| Crystal | Case | Functional | Remark | Result |
|---|---|---|---|---|
| methylated amorphous SiO2 (a model of SiOCH), with 2.8 Si-CH3 and 1.4 OH per nm² | reaction O-H* + Ir(acac)3 → O-Ir(acac)2* + Hacac (Ir(acac)3 = tris(acetylacetonato)iridium) at a full inhibitor layer of (dimethylamino)trimethylsilane (bound by SiMe3(NMe2) + H* → SiC3H9* + C2H7N; 0.7 per nm²), 1.45 nm² cell | optB88-vdW//r²SCAN+rVV10 | not checked against measurements; crowded by its periodic images; one patch of a glass that a learned potential made; the slab may have a lower form | activation barrier (from the adsorbed state) 2.46 eV |
| β-ZrF4(100) | ligand transfer F* + Si(CH3)3(NMe2) → NMe2* + SiF(CH3)3, which hands NMe2 to a top Zr atom (originally bonded to 6 F), 1.54 nm² cell | RPBE//r²SCAN+rVV10 | r2SCAN+rVV10 missed its lab check on barriers; a lower path may exist | activation barrier (from the adsorbed state) 1.18 eV; transition-state energy (relative to the separated reactants) 1.49 eV; reverse barrier (from the adsorbed products) 0.88 eV; overall barrier (largest rise from any state to a later one, desorption included) 1.49 eV |
| otherwise adsorbate-free β2(2×4) GaAs(001) | reaction H* + H* → H2(g) (recombinative desorption) at a threefold atom at the trench's edge and the dimer atom that it bears (Ga-H and As-H), surface cell area 2.55 nm² | HSE06-D3(BJ)//r²SCAN+rVV10 | r2SCAN+rVV10 missed its lab check on barriers; a higher saddle may lie on the way | activation barrier 1.66 eV; reverse barrier (from the adsorbed products) 1.39 eV |
| otherwise H-terminated 4H-SiC(000-1) with bilayer steps | reaction C3H8(g) → CH(CH3)2* + H* (dissociative adsorption; CH(CH3)2 goes to the Si atom and H to the C atom) at an atom of a step's edge and the lower terrace's nearest (bare Si and bare C), surface cell area 2.62 nm² | r²SCAN+rVV10 | this method missed its lab check on barriers | activation barrier (from the adsorbed state) 0.69 eV; transition-state energy (relative to the separated reactants) 0.36 eV; reverse barrier 2.92 eV; overall barrier (largest rise from any state to a later one) 0.69 eV |
| (10-10) surface of fluorinated wurtzite-type ZnO, 11.9 F atoms/nm² | ligand transfer F* + SiHCl(CH3)2 → H* + SiFCl(CH3)2, which hands H to a top Zn atom (originally bonded to 4 F and 1 O), surface unit cell of 1.34 nm² | HSE06-D3(BJ)//r²SCAN+rVV10 | r2SCAN+rVV10 missed its lab check on barriers; other bonds change too; the surface is metastable, as it has a lower form | activation barrier (from the adsorbed state) 0.61 eV; transition-state energy (relative to the separated reactants) 0.00 eV; reverse barrier (from the adsorbed products) 0.87 eV; overall barrier (largest rise from any state to a later one, desorption included) 0.83 eV |
| Ge(100)-(2×1), with one H on each dimer atom | etch step (*Ge)2(*GeH)GeF + HF(g) + H2O(g) → (*Ge)(*GeH)GeF2 + *GeH + H2O(g) (HF breaking the Ge-Ge back bond, with H2O as the proton's relay), 1.28 nm² cell | RPBE//r²SCAN+rVV10 | r2SCAN+rVV10 missed its lab check on barriers | activation barrier (from the adsorbed state) 1.66 eV; transition-state energy (relative to the separated reactants) 1.41 eV; reverse barrier (from the adsorbed products) 1.04 eV |
| amorphous Si3N4 surface with 4.3 NH2 nm⁻² and 4.3 NH nm⁻² | reaction triazole → C2H2N3* + H* (by N-H scission, opening one of the surface's Si-N bonds; triazole = 1,2,4-triazole), 1.16 nm² surface unit cell | ωB97M-V//r²SCAN+rVV10 | r2SCAN+rVV10 missed its lab check on barriers; a lower path may exist; an unconfirmed saddle; its edge-sharing tetrahedra may be unusually reactive; one patch of a glass that a learned potential made; the slab has a lower form | activation barrier (from the adsorbed state) 0.92 eV; transition-state energy (relative to the separated reactants) -0.19 eV |
| W(110) (clean surface) | reaction [C5H7O2]* + MoF6 → F* + [C5H7O2]MoF5* at a full inhibitor layer of acetylacetone (enol) (bound by Hacac → C5H7O2* + ½ H2; 2.7 per nm²), 1.48 nm² surface unit cell | optB88-vdW//r²SCAN+rVV10 | not checked against measurements; from a constrained structure, not a true saddle; its electronic state is in doubt; the adsorbed precursor is ionized, so this holds only at about one per cell | activation barrier (from the adsorbed state) 1.21 eV |
| amorphous TiO2 with 4.1 OH/nm² | reaction C6H11O* + H2 → C6H12O + H* at a full inhibitor layer of 3-hexyne (bound by hexyne + H* → C6H11*; 2.7 per nm²), 1.46 nm² surface unit cell | r²SCAN+rVV10 | this method missed its lab check on layers' densities and losses; one patch of a glass that a learned potential made | activation barrier (from the adsorbed state) 1.51 eV; transition-state energy (relative to the separated reactants) 1.45 eV; reaction energy (from the separated reactants to the adsorbed products) 1.20 eV; reaction energy (from the separated reactants to the separated products) 2.09 eV; desorption energy of the gaseous product 0.89 eV |
| otherwise H-terminated Si(001)-(2×1) | reaction SiH3* + H* → SiH2* + H2(g) (elimination from an adsorbed fragment; the group's H leaves with the other site's H) at the two atoms of one dimer (Si-SiH3 and Si-H), surface cell area 2.36 nm² | rev-vdW-DF2//r²SCAN+rVV10 | not checked against measurements | activation barrier 2.60 eV; overall barrier (largest rise from any state to a later one, desorption included) 2.64 eV |
| bare Mo(110) | reaction MoCl5 → MoCl5* (between the inhibitors) at a full inhibitor layer of pivalic acid (bound by tBuCOOH → C5H9O* + O* + ½ H2; 2.6 per nm²), 1.54 nm² cell | optB88-vdW//r²SCAN+rVV10 | not checked against measurements; the adsorbed precursor is ionized, so this holds only at about one per cell; the top may be a constrained point on the way into the layer | activation barrier (from the adsorbed state) 0.40 eV |
| InN(0001)-(2×2):H with N adatoms | reaction In(CH3)3(g) + H* → In(CH3)2* + CH4(g) (exchange with a surface group; the molecule's C atom bonds to the surface group's H atom, and the rest of the molecule stays on the surface) at a surface N adatom, surface cell area 1.30 nm² | RPBE//r²SCAN+rVV10 | not checked against measurements | activation barrier (from the adsorbed state) 0.82 eV; transition-state energy (relative to the separated reactants) 1.36 eV; reverse barrier (from the adsorbed products) 1.70 eV; overall barrier (largest rise from any state to a later one, desorption included) 1.36 eV |
| surface product of Mo(NMe2)4 + O-H* → O-Mo(NMe2)3* + NHMe2 on a-Al2O3 with 7.2 OH sites per square nanometer | reaction Mo(NMe2)3* + H2 → MoH(NMe2)2* + HNMe2, 1.11 nm² surface unit cell | optB88-vdW//r²SCAN+rVV10 | not checked against measurements; a spin crossing wasn't calculated; a structure isn't fully relaxed; its electronic state is in doubt; one patch of a glass that a learned potential made; the path was followed in a higher electronic state; the precursor's own reaction is doubtful; the slab has a lower form | activation barrier (from the adsorbed state) 0.62 eV |
| AlN(10-10) with Al-OH and N-H surface groups, one on each top Al and N atom | reaction O-H* + SiMe3(NMe2) → O-SiMe3* + HNMe2 (first ligand exchange), surface cell area 0.93 nm² | rev-vdW-DF2//r²SCAN+rVV10 | r2SCAN+rVV10 missed its lab check on barriers | activation barrier (from the adsorbed state) 0.93 eV; transition-state energy (relative to the separated reactants) 0.27 eV; reverse barrier (from the adsorbed products) 1.33 eV; overall barrier (largest rise from any state to a later one, desorption included) 0.93 eV |
| Cu2O(100) with 5.6 bridging OH/nm² (model of native copper oxide) | reaction C2H3O2* + H2 → AcOH + H* at a full inhibitor layer of acetic acid (bound by AcOH + OH* → C2H3O2* + H2O; 5.6 per nm²), 1.43 nm² surface unit cell | rev-vdW-DF2//r²SCAN+rVV10 | r2SCAN+rVV10 missed its lab check on layers' densities and losses; a lower path may exist; the reference surface relaxed to a lower form | activation barrier (from the adsorbed state) 0.85 eV; transition-state energy (relative to the separated reactants) 0.82 eV |
| clean TiN(100) surface | reaction SiMe2(NMe2)2 → C6H17N2Si* + H* (by C-H scission, on the surface's metal atoms; SiMe2(NMe2)2 = bis(dimethylamino)dimethylsilane), 1.16 nm² surface unit cell | r²SCAN+rVV10 | this method missed its lab check on barriers | activation barrier (from the adsorbed state) 1.57 eV; transition-state energy (relative to the separated reactants) 0.14 eV |